Within r²SCAN, LiPd2Be13B2 (11-23) in P-6m2 is found to have a surface energy of 1.72 J/m2. Within r²SCAN, the (10-12) surface of AlBO3 (aluminum orthoborate) in P6_322 is found to have an ionization potential of 7.39 eV. Within r²SCAN, SrZn2O3 in Immm is found to have a density of 5.98 g/cm³, an energy above competing phases of 32 meV/atom and a cohesive energy of 4.25 eV/atom. Sc3H2S2 in R-3m was studied in r²SCAN, where its formation energy equals -1.52 eV/atom. NaSrLaZn3O6 in P1 was studied in r²SCAN, where its density equals 5.14 g/cm³, its energy above competing phases equals 52 meV/atom and its cohesive energy equals 4.59 eV/atom. Within HSE, K4ZnSeS2 in P21 is found to have a calculated band gap of 2.82 eV. LiNi3 in Imm2 was studied in r2SCAN, at 300 K with vibrations, where its volume at 300 K with vibrations by r2SCAN equals 10.70 Å³ per atom. Within HSE, Ge3P5 in C2/m is found to have a volume of 25.3 Å³/atom. Ti4BN2 in Cmcm was studied in r²SCAN, where its bulk modulus equals 232 GPa. Within r²SCAN, Zr3Ta2Sn3 in P6_3/mcm is found to have a bulk modulus of 132 GPa. MgAlTi6N8 in Fm-3m was studied in r²SCAN, where its volume equals 9.4 Å³/atom. CsPbSb in P3m1 was studied in r2SCAN+rVV10, where its density equals 6.08 g/cm³, its energy above competing phases equals 19 meV/atom and its cohesive energy equals 2.67 eV/atom. Within r2SCAN+rVV10, cubic lithium bismuthide is found to have a volume of 18.6 Å³/atom. AlMo(BO3)2 in R-3 was studied in HSE, where its calculated least direct gap equals 3.94 eV, its calculated band gap with spin-orbit coupling equals 3.77 eV, its density equals 4.49 g/cm³ and its energy above competing phases equals 12 meV/atom. CsPt9CuSiAs2 in Amm2 was studied in a learned potential, harmonic, on a structure that the potential relaxed and DFT didn't, where its lowest optical phonon at Γ (negative if imaginary) by a learned potential equals 34 cm⁻¹, its highest phonon at Γ without the LO shift by a learned potential equals 387 cm⁻¹, its lowest phonon among the waves that double the cell (negative if imaginary) by a learned potential equals 15 cm⁻¹, its most imaginary phonon (negative, or 0 if there is none) by a learned potential equals 0 cm⁻¹, its top of the phonon spectrum by a learned potential equals 387 cm⁻¹ and its mean phonon frequency by a learned potential equals 143 cm⁻¹. KCaWReO8 in P2/c was studied in r²SCAN, where its calculated band gap equals 3.56 eV. LaSiP2F in Pca2_1 (temperature: 300) was studied in r²SCAN, where its lattice thermal conductivity in its best direction at 300 K by the Boltzmann equation in r2SCAN equals 4.70 W/(m K), its mean lattice thermal conductivity with one isotope of each element at 300 K by the Boltzmann equation in r2SCAN equals 3.80 W/(m K), its share of the heat-carrying phonons' scattering that is by four-phonon collisions at 300 K by the Boltzmann equation in r2SCAN equals 5.1 %, its free path beyond which half of the heat is carried at 300 K by the Boltzmann equation in r2SCAN equals 30.9 nm, its lattice thermal conductivity along a at 300 K by the Boltzmann equation in r2SCAN equals 3.65 W/(m K) and its lattice thermal conductivity along b at 300 K by the Boltzmann equation in r2SCAN equals 2.96 W/(m K). Within Boltzmann equation in r2SCAN, ZnBe3Se4 in P-43m (temperature: 300) is found to have a mean lattice thermal conductivity at 300 K by the Boltzmann equation in r2SCAN of 28.09 W/(m K), a lattice thermal conductivity in r2SCAN at 300 K in the worst direction of 28.1 W/(m K), a ratio of the best direction's lattice thermal conductivity to the worst's at 300 K by the Boltzmann equation in r2SCAN of 1.00, a mean width of the phonons, as a share of their frequency, at 300 K by the Boltzmann equation in r2SCAN of 0.50 % and a share of the lattice thermal conductivity that is tunnelling between modes at 300 K by the Boltzmann equation in r2SCAN of 0.64 %. Ra4Re6O19 in I23 was studied in r²SCAN, where its bulk modulus equals 137 GPa. CsIO3 (cesium iodate) in I4cm was studied in G0W0 from r2SCAN (with r2SCAN's spin-orbit coupling added), where its calculated least direct gap by G0W0 with spin-orbit coupling equals 5.45 eV and its calculated excess of the least direct gap over the band gap by G0W0 with spin-orbit coupling equals 0.03 eV. Within the Bethe-Salpeter equation (on r2SCAN's bands), Na6PdGe2S8 in P-1 is found to have a binding energy of the lowest singlet exciton by the Bethe-Salpeter equation of 1.243 eV, a separation of the lowest singlet from the first that isn't dark of 823 meV and a height of the lowest singlet exciton above the lowest triplet of 410.1 meV. Li2NdAgBi in P4/nmm was studied in r²SCAN, where its volume equals 22.2 Å³/atom. Within the bands' velocities (r2SCAN, with PBEsol's spin-orbit correction), Hf2TiB6 in P6/mmm (spin-orbit: if heavy) is found to have a plasma energy in r2SCAN, with any correction for spin-orbit coupling of 4.09 eV. Na4Pd2O in I4/mmm was studied in r²SCAN, where its formation energy equals -0.58 eV/atom. ScGe3 in Pm-3m was studied in r2SCAN, from the Fermi surface, where its mean plasma frequency equals 8.58 eV. In the lab, ZnS (P63mc) shows a band gap of 3.91 eV (2H, 2 K, gap at Gamma) and a density of 4.09 g/cm³ (wurtzite 2H, X-ray density). Within HSE06+D3, wurtzite zinc sulfide is found to have a calculated least direct gap of 3.53 eV, a density of 4.20 g/cm³ and an energy above competing phases of 5 meV/atom. WNiB2 (101) in Pnma (spin-unpolarized) was studied in r²SCAN, where its surface energy equals 2.88 J/m2. Within r²SCAN, NiTe2 (nickel ditelluride) in Pa-3 is found to have a largest atomic moment of 0.84 μB, a magnetisation of 0.00 T, a size of the spin polarisation at Fermi level of 0.00 % and a lead of parallel spins over the best other order of -31.2 meV per magnetic atom. La6Y5ScO18 in P2_1/c was studied in HSE, where its calculated band gap equals 6.11 eV. Within GGA-PBEsol, Li4ON2 in Imm2 is found to have a shear modulus of 30 GPa and a Young's modulus of 72 GPa. Within r²SCAN, Ni4SiB (20-21) in P-6 (spin-unpolarized) is found to have a surface energy of 2.34 J/m2. kesterite-type CuZn2InS4 (carriers: holes) was studied in HSE06 with spin-orbit coupling where it matters, averaged at 300 K, where its mean hole mass in HSE06 equals 1.04 mₑ.